Calculated properties

formula & symmetry & functional & remark & formation enthalpy [eV per atom] \\
\hline
BrH4ILi2O2 & Pmm2 & PBEsol & - & -1.30 \\
tribarium silicate (Ba3SiO5) & P-43m & AM05 & doubtful: it includes the strain energy of another functional's geometry & -2.88 \\
Al6Ba2CuZn & R-3m & r2SCAN & - & -0.12 \\
Ga4Te3Se & P3m1 & MACE-MPA-0+D3(BJ) (machine-learned potential) & - & -0.38 \\
Al2HgTe4 & P-42m & r2SCAN & - & -0.46 \\
Ag2GeHgSe3Te & Cm & PET-OMAD-S (machine-learned potential) & - & -0.14 \\
Al2InGaAsSb3 & Amm2 & HSE06 & - & -0.26 \\
Ca2In3Zn & Cm & PBEsol & - & -0.43 \\
NbTi3 & I4/mmm & PET-OMAD-S (machine-learned potential) & doubtful: it relaxed to a cell whose proportions differ from the given one's by over 8% & 0.07 \\
Mo4ZnInC2 & P-6m2 & optB88-vdW & doubtful: it includes the strain energy of another functional's geometry & -0.01 \\
Al7Mo & P2/m & HSE06 & doubtful: it includes the strain energy of another functional's geometry & -0.06 \\
LiMgAs & F-43m & RPA@r2SCAN & - & -0.89 \\